DFT (r2SCAN) run on Cu self-diffusion along the coincidence interface of Cu(111) with Ta-terminated trigonal Ta2N(0001), near-coincidence 13:9 cell, rotated through 13.9°, Ta₂N layer under -1.2% and -1.2% in-plane strain (remark: this method missed its lab check; an idealized interface) finished: E_f(V_Cu) = 0.22 eV, E_f(Cu_i) = 2.43 eV